- Ba₂SiAs₄ [I-42d]: r2SCAN formation energy -0.91 eV per atom
- ZrPd₂ [I4/mmm]: r2SCAN resistivity at 300 K 15.6 μΩ cm
- Li₂BaSiS₄ [I-42m]: r2SCAN density 2.90 g/cm³, energy above competing phases -9 meV/atom, cohesive energy 4.31 eV/atom
- Rb₂BiH [Pnma]: r2SCAN volume 38.5 Å³ per atom
- SrGe₂S₅ [Fd-3m]: DD-r2SCANH with spin-orbit coupling theoretical band gap 3.90 eV
- BiBrCl2 [Immm]: HSE06 theoretical band gap 2.30 eV
- K₂LiPb₆ [P-3m1]: linear response in PBEsol electron-phonon coupling λ 0.55
- LiMnB4 [P6/mmm]: r2SCAN (remark: the magnetic order is undecided) largest atomic moment 2.67 μB, magnetisation 0.00 T, size of the spin polarisation at Fermi level 0.0 %, lead of parallel spins over the best other order -1 meV per magnetic atom
- NaPH₂ [P2₁/m]: r2SCAN+rVV10 density 1.56 g/cm³, energy above competing phases 17 meV/atom, cohesive energy 2.59 eV/atom
- TaRh₂B₂ [P3₁]: r2SCAN spin polarisation of the current, negative for the minority spin 0.0 %, lowest plasma frequency of any direction 1.66 eV, highest plasma frequency of any direction 1.89 eV, resistivity times mean free path 33.4 10⁻¹⁶ Ω m², resistivity times mean free path, along the best axis 29.5 10⁻¹⁶ Ω m², resistivity times mean free path, along the worst axis 35.7 10⁻¹⁶ Ω m²
- RbSb(CO₃)F₂ [P1]: G₀W₀@r2SCAN least direct gap by G0W0 from r2SCAN 7.32 eV, excess of the least direct gap over the band gap by G0W0 from r2SCAN 0.10 eV
- SrGeF₆ [R-3]: r2SCAN formation energy -3.33 eV per atom
- ScI₃Cl₂ [C2/m]: r2SCAN+rVV10 static dielectric constant 5.7
- PbLuCuS₃ [Cmcm]: r2SCAN+rVV10 theoretical least direct gap 1.94 eV
- NaBaSb [P-62m]: r2SCAN+rVV10 formation energy -1.07 eV per atom
- NaSn₂P₂ [R-3m], (01-15) facet: r2SCAN work function 4.55 eV
- SnGeTe2 [R3m]: r2SCAN+rVV10 lowest optical vibration at Γ 58 cm⁻¹, highest vibration at Γ, with the longitudinal shift 161 cm⁻¹
- NaGa2Ge2 [I4/mmm]: isotropic Eliashberg theory in PBEsol superconducting temperature by isotropic Eliashberg theory 2.8 K
- Ti₂OsRh [Fm-3m]: isotropic Eliashberg theory in PBEsol superconducting temperature by isotropic Eliashberg theory 3.6 K
- LaTh2Sb3 [P-3m1]: r2SCAN volume 33.2 Å³ per atom
- Li2LaO2(OH) [P21/m]: r2SCAN, of the electrons alone, at long wavelengths refractive index 1.803, birefringence 0.186
- AlTaO₄ [P2/c], temperature: 300, grain: 20: r2SCAN ratio of the best direction's lattice thermal conductivity to the worst's at 300 K by the Boltzmann equation in r2SCAN 1.71, share of the lattice thermal conductivity that is tunnelling between modes at 300 K by the Boltzmann equation in r2SCAN 4 %, share of the heat-carrying phonons' scattering that is by four-phonon collisions at 300 K by the Boltzmann equation in r2SCAN 3 %
- KNa2BP2 [C2/m]: a fit to the RPA's screening (on r2SCAN's bands) inverse range of the screening 1.11 Å⁻¹
- NiGeS [P213]: HSE06 theoretical band gap 0.25 eV